compound & symmetry & system & method & remark & result \\
\hline
hexagonal B2Zr & P6/mmm, #191 & H_i diffusion & RPBE on rescaled r²SCAN geometries & not checked against measurements & migration barrier for diffusion within the (001) plane (without zero-point energy) 0.47 eV; migration barrier for diffusion within the (001) plane (with zero-point energy from r2SCAN) 0.43 eV \\
gas-phase reaction ZnH(NH2) → Zn(NH2) + H & - & - & r²SCAN-D4//PBE0-D3(BJ) & - & bond dissociation enthalpy at 298 K 333.9 kJ/mol \\
fragmentation of surface-bound Al(CH3CH(CH2)CH3)3Cl into Al(CH3CH(CH2)CH3)2Cl and CH3CH(CH2)CH3 adsorbates on the (110) face of NiAl with a mixed aluminum–nickel top layer & - & - & harmonic transition-state theory on RPBE//rev-vdW-DF2 & only an estimate, as no saddle converged & log10 of the forward rate constant in s⁻¹ (200 °C) 9.9; log10 of the forward rate constant in s⁻¹ (300 °C) 10.4; log10 of the forward rate constant in s⁻¹ (400 °C) 10.7; log10 of the backward rate constant in s⁻¹ (300 °C, per site at unit coverages) 5.2 \\
β-N4Si3 & P6_3/m, #176 & C-for-Si substitution, direction-averaged, at a neutral defect density of 1e20 cm^-3 & HSE06 (partly with r²SCAN force constants) + T-matrix and Boltzmann transport & the same calculation in r2SCAN missed its lab check; this method makes the pure crystal's conductivity far too high & lattice thermal conductivity at 200 K 256 W/(m K); lattice thermal conductivity at 400 K 112 W/(m K); lattice thermal conductivity at 600 K 70.9 W/(m K) \\
Ti–O scission reaction between HCl and a water-solvated titanium silicate cluster (Ti(OH)3-OSi(OH)3) & - & microsolvated by 3 additional H2O, c(preassociated etchant) = 1 mol/L, entering ligand first adds to the metal center & r²SCAN-D4/SMD//B3LYP-D4 & this method missed its lab check; the change with temperature is unreliable; the metal has fewer neighbors than in many solids, so may react far more easily than its film; the metal may hold too few waters; ωB97M-V's barriers on metals are below measured ones; forms with a further bridge, which can be much lower, were left out & log10 of the Eyring rate per bond in s⁻¹ (80 °C, 1 mol/L of preassociated etchant) 7.8 \\
InGaZnO4 in the amorphous phase & - & In atom (bonded to 5 O at 2.05 to 2.30 Å), quenched, defect-free, sample ID 4 & r²SCAN with semicore states & such values missed their lab check, which had only other elements; a learned potential made the glass; the sign means little, as η is near 1 & quadrupole coupling C_Q of ¹¹⁵In 269 MHz \\
initially unpassivated RuAl(110) with oxygen adsorbed to an areal density of 16.0 atoms/nm² & - & 1.00 nm^2 surface supercell & r²SCAN+rVV10 & a rebuilt layer, which a real surface needn't reach; r2SCAN+rVV10's magnetism here may be an artefact & mean Bader charge (added O bonded to 3 Al, with at least one of those over 0.6 Å above it) -1.75 e; mean O-Al bond length (added O bonded to 3 Al, with at least one of those over 0.6 Å above it) 1.808 Å \\
the reaction CpH* → (Cp)* + H* on Ir(111) & - & - & harmonic transition-state theory on r²SCAN+rVV10//rev-vdW-DF2 & the same calculation in rev-vdW-DF2 missed its lab check on barriers & log10 of the forward rate constant in s⁻¹ (200 °C) 8.8; log10 of the forward rate constant in s⁻¹ (300 °C) 9.6; log10 of the forward rate constant in s⁻¹ (400 °C) 10.2; log10 of the backward rate constant in s⁻¹ (300 °C, per site at unit coverages) 4.3; log10 of the reaction probability per collision from the gas (300 °C) 0.0 \\
Cd(H2PO4)(H2O)5⁺ (aq) & - & octahedral, singlet, ligand bound by 1 phosphoryl O, protonated at phosphoryl O ×2; ligand, in any protonation state: phosphate & B3LYP-D4/C-PCM with no outer waters & - & highest harmonic wavenumber 3828 cm-1 \\
amorphous Al2O3 with 7.2 OH per nm² & - & surface O atom (bonded to H and Al, and to B of the adsorbate; 0.2 Å below the adsorbate-free surface's top heavy atom) beside intact adsorbed BH3, coverage 0.90 per nm² & PBEsol ΔSCF on r²SCAN+rVV10 geometries & its lab check passed, but had no case like this; one small patch, and a learned potential made the glass; the surface is metastable, as it has a lower form; a bond of the surface opens & core-level O 1s binding energy (from the vacuum level of the adsorbate-free surface, calibrated to one measured line) 538.22 eV; core-level O 1s binding-energy shift (relative to the substrate's own line) 2.18 eV \\
2D monolayer MoS2 with substituted S sites at an areal density of 2.9 nm⁻² (2 O per site) & - & removal of one surface atom as SO2(g), 1.40 nm^2 surface supercell & HSE06//r²SCAN+rVV10 & not checked against measurements; a rebuilt layer, which a real surface needn't reach; an upper bound; its electronic state is in doubt; this coverage is unstable against its neighbours, or a lower structure was missed & removal energy (at the easiest site found, with any ligands taken from the surface) -0.05 eV \\
amorphous In-Ga-Zn oxide (In:Ga:Zn = 1:1:4) & - & metal with the most spin at an O vacancy (charge +1) & HSE06 on r²SCAN geometries & not checked against measurements; a learned potential made the glass; this method's Ga and In couplings were 30 to 70% too small in two measured radicals; the isotropic part lacks core polarization; such forms are almost never the stable ones; some sites may ionize in a larger cell & isotropic ⁶⁹Ga hyperfine coupling (mean over 9 sites where that is Ga) 1704 MHz; isotropic ⁶⁹Ga hyperfine coupling (lowest of 9 sites where that is Ga) 997 MHz; isotropic ⁶⁹Ga hyperfine coupling (highest of 9 sites where that is Ga) 2468 MHz; scatter (1σ) of the isotropic ⁶⁹Ga hyperfine coupling (over 9 sites where that is Ga) 443 MHz \\
the gas-phase dissociative electron attachment e⁻ + SiHFI2 → SiFI2⁻ + H & - & - & ωB97M-V//ωB97X-D3(BJ) & not checked against measurements & thermochemical threshold energy at 0 K 0.51 eV \\
HF pathway for Si–N cleavage of the SiO_xN_y model cluster Si(OSiH3)(NH2)2-NHSiH3 in water & - & explicit solvation by 3 further H2O, 1 mol dm⁻³ etchant, by an associative mechanism & r²SCAN-D4/SMD//B3LYP-D4 & this method missed its lab check; in ωB97M-V/SMD it lies below a neighboring minimum, so is no barrier from that side & Gibbs energy of the third transition state relative to the separated reactants (H transfer, 25 °C) -39.2 kJ/mol \\
clean W(110) & - & reaction [C2H6N]* + HfCp(OMe)3 → OMe* + [C2H6N]Hf(C5H5)(OMe)2 (HfCp(OMe)3 = (cyclopentadienyl)trimethoxohafnium) at a full inhibitor layer of bis(dimethylamino)dimethylsilane (bound by SiMe2(NMe2)2 → SiC4H12N* + C2H6N*; 1.3 per nm²), simulation cell cross-section 1.48 nm² & r²SCAN+rVV10 & not checked against measurements & reaction energy (from the separated reactants to the separated products) 0.23 eV \\
diamond cubic Si & Fd-3m & B on Si's site next to Ga on Si's site, in its lowest form at each charge & DFT-r2SCAN & the pair may not be bound & transition level above valence band (-1/-2) 0.29 eV; pressure coefficient of the transition level's height above the valence band (-1/-2) -7 meV/GPa; pressure coefficient of the transition level's depth below the conduction band (-1/-2) -11 meV/GPa \\
non-crystalline In–Ga–Zn oxide with [In]:[Ga]:[Zn] = 3:1:2 & - & In atom (bonded to 6 O; 3.32 Å from the defect) at interstitial H (charge -1; as H on metal; nearest metals In at 1.8 Å, In at 2.1 Å, Zn at 2.6 Å, Ga at 3.1 Å and In at 3.2 Å) & DFT-r2SCAN & such values missed their lab check, which had only other elements; a learned potential made the glass; usually not the lowest form at this charge & quadrupole coupling C_Q of ¹¹⁵In 195 MHz; field-gradient asymmetry η 0.88 \\
a shorted capacitor of polar (Pca21) Hf0.5Zr0.5O2 (001) between C-ended TaC(111) electrodes & - & 8 cation planes thick, ordered alloy, rock-salt TaC strained to fit the film, single domain, polarization counted from cubic fluorite, at the interface that the polarization points toward & r²SCAN+rVV10 & not checked against measurements; an electrode reconstructed; an interface reacted; the film reconstructed here & areal density of contacts from the film's Hf to the electrode's C 13.9 per nm²; shortest length of contacts from the film's Hf to the electrode's C 2.17 Å; mean length of contacts from the film's Hf to the electrode's C 2.56 Å; areal density of contacts from the film's Zr to the electrode's C 11.4 per nm²; shortest length of contacts from the film's Zr to the electrode's C 2.19 Å; mean length of contacts from the film's Zr to the electrode's C 2.56 Å \\
gas-phase reaction SiF3(acac) → SiF2(acac) + F & - & acac: acetylacetonato & r²SCAN-D4//PBE0-D3(BJ) & - & bond dissociation enthalpy at 298 K 484.4 kJ/mol \\
cubic W2Zr & Fd-3m, #227 & after r2SCAN structural relaxation & PBEsol + Boltzmann transport with a constant relaxation time & the same calculation in r2SCAN missed its lab check on Hall coefficients for a constant mean free path; the mean Hall coefficient's sign depends on the scattering that is assumed & ordinary weak-field Hall coefficient at 295 K (negative if electron-like) 1.16 ×10⁻¹⁰ m³/C \\
gaseous CHCOH & - & 10 Pa in 100 Pa of N2 & unimolecular rate theory on ωB97M(2)//PBE0-D3(BJ) & the same calculation in ωB97M-V missed its lab check on main-group rates; faster routes may be missing & log10 of an upper bound on the total one-step unimolecular decomposition rate in s⁻¹ (100 °C) -28.0; log10 of an upper bound on the total one-step unimolecular decomposition rate in s⁻¹ (200 °C) -19.4; log10 of an upper bound on the total one-step unimolecular decomposition rate in s⁻¹ (300 °C) -13.9; log10 of an upper bound on the total one-step unimolecular decomposition rate in s⁻¹ (400 °C) -10.0 \\
hydrogenated amorphous silicon carbonitride (SiCN:H) with 39% H (modelled as Si36N22C28H54) & - & one H2O molecule, at one cell's lowest site, centred 2.33 Å from the nearest atom of the undisturbed glass, closest contact H to N 1.98 Å & PBE0-D3(BJ) on r²SCAN+rVV10 geometries & not checked against measurements; the glass is a bond-switching model; for the intact gas, which may also react with the glass & solution energy (from the free gas, negative if bound) -0.53 eV \\
the reaction Al(CH3CH(CH2)CH3)2* + RhCl(CO)2* → Al(CH3CH(CH2)CH3)2Cl* + Rh(CO)2* on Al/Rh-terminated RhAl(110) & - & - & RPBE//rev-vdW-DF2 & this method puts whole depositions too far uphill; an adsorbate has partly split & reaction energy (each species adsorbed separately) -0.66 eV \\
non-crystalline In–Ga–Zn oxide with [In]:[Ga]:[Zn] = 2:1:3 & - & In atom (bonded to 6 O; 2.81 Å from the defect) at interstitial H (charge +1; as a hydroxyl; nearest metals Zn at 2.4 Å, Zn at 2.4 Å, In at 2.7 Å, In at 2.8 Å and In at 2.8 Å) & HSE06 on r²SCAN geometries & such values missed their lab check, which had only other elements; a learned potential made the glass & quadrupole coupling C_Q of ¹¹⁵In -366 MHz \\
reaction HMe-amd* → Me-amd* + H* on Ni(111) & - & HMe-amd: N,N'-dimethylacetamidine, Me-amd: N,N'-dimethylacetamidinate & harmonic transition-state theory on r²SCAN+rVV10//rev-vdW-DF2 & the same calculation in rev-vdW-DF2 missed its lab check on barriers & log10 of the forward rate constant in s⁻¹ (200 °C) 9.5; log10 of the forward rate constant in s⁻¹ (300 °C) 10.4; log10 of the forward rate constant in s⁻¹ (400 °C) 11.0; log10 of the backward rate constant in s⁻¹ (300 °C, per site at unit coverages) 4.2; log10 of the reaction probability per collision from the gas (300 °C) 0.0 \\
H atom loss on electron ionization of gaseous MoH3 leaving a rearranged MoH2⁺ cation and 2 free electrons & - & - & r²SCAN-D4//ωB97X-D3(BJ) & not checked against measurements & thermochemical threshold energy at 0 K 9.76 eV \\
the gas-phase reaction InMe2(OMe) → InHMe2 + HCHO & - & - & ωB97M-V//PBE0-D3(BJ) & not checked against measurements & reaction enthalpy at 298 K 125.1 kJ/mol; Gibbs energy of reaction at 298 K and 1 bar 81 kJ/mol; Gibbs energy of reaction at 500 K and 1 bar 49 kJ/mol; Gibbs energy of reaction at 700 K and 1 bar 17 kJ/mol \\
amorphous In-Ga oxide (In:Ga = 2:1) & - & O atom (bonded to 2 In and 1 Ga at 1.88 to 2.14 Å), defect-free, quenched sample 1 & LAK on r²SCAN geometries & such values missed their lab check; a learned potential made the glass & quadrupole coupling C_Q of ¹⁷O 5.11 MHz \\
In-As bond oxidation in an aqueous medium with Br2 as the oxidizing agent (InAs represented by an In(OH)2(H2O)-AsH2 cluster) & - & 3 additional explicit water molecules, 1 M etchant, stepwise oxidation & PBE0-D3(BJ)/SMD//B3LYP-D4 & this method missed its lab check; the change with temperature is unreliable; another path, with a much lower barrier, may be taken instead; rough, as its top isn't a saddle; the metal has fewer neighbors than in many solids, so may react far more easily than its film; the metal may hold too few waters; ωB97M-V's barriers on metals are below measured ones & log10 of the Eyring rate per bond in s⁻¹ (80 °C, 1 mol/L of etchant) 9.9 \\
reaction Co(iPr-dad)2(g) + 3/2 Si2Cl6(g) → CoSi(s) + 2 SiCl2(g) + 2 CH3CN(g) + 3/2 C2H4(g) + 9/2 C2H2(g) + 5 HCl(g) + 2 NH3(g) & - & iPr-dad: 1,4-diisopropyl-1,4-diazabutadiene & rev-vdW-DF2 & this method missed its lab check, putting depositions too far uphill & electronic reaction energy 19.91 eV; reaction free energy with each gas at 1 bar (200 °C) 7.42 eV; reaction free energy with each gas at 1 bar (300 °C) 5.13 eV; reaction free energy with each gas at 1 bar (400 °C) 2.84 eV \\
reaction Al(N(CH3)2)(CH3)2* → Al(CH3)2* + N(CH3)2* on Mo(110) & - & - & RPBE//rev-vdW-DF2 & - & activation barrier from the adsorbed reactant 0.41 eV; energy of the transition state relative to the gas-phase reactant -0.45 eV \\
a-InGaO (In:Ga = 1:2) & - & metal with the most spin at an O vacancy holding one H (charge 0; with one electron trapped on metals) & LAK on r²SCAN geometries & not checked against measurements; a learned potential made the glass; the isotropic part lacks core polarization; such forms are almost never the stable ones & isotropic ¹¹⁵In hyperfine coupling (mean over 4 sites where that is In) 6696 MHz; isotropic ¹¹⁵In hyperfine coupling (lowest of 4 sites where that is In) 2413 MHz; isotropic ¹¹⁵In hyperfine coupling (highest of 4 sites where that is In) 9283 MHz; scatter (1σ) of the isotropic ¹¹⁵In hyperfine coupling (over 4 sites where that is In) 2983 MHz \\